## tetragonal PtCdSb3 in I4mm, 2D sheet, 1-layer-thick film
r²SCAN results
near-Fermi-level density of states (DOS, window half-width ≈ 0.2 eV): 0.409 states/eV per atom

## PbSiC2 in P3m1
GGA-PBEsol results
atomic volume: 13.9 Å^3/atom

## cubic elemental iron in Fm-3m, (111) surface, thickness t = 7.9 Å
PET-OMat-S (machine-learned potential) results
surface energy σ: 2.50 J m-2
expt.: Fe (phase not stated): mean surface energy = 2 J/m² (high temperature, creep of wires)

## wurtzite CdTe in P63mc, (11-20) surface, 11.7 Å film
GGA-PBE results
nearest-neighbor distance averaged over all atoms: 2.823 Å
distance between the top and bottom atomic planes of the slab: 9.730 Å
minimum atomic pair distance r_min: 2.785 Å